## BaPb$_2$Zr$_2$TiO$_9$ [No. 156]
r2SCAN meta-GGA results
remark: doubtful: it includes the strain energy of another functional's geometry
energy of mixing from Pb3Zr2TiO9 and Ba3Zr2TiO9 in the P3m1 structure: 9.683 meV/atom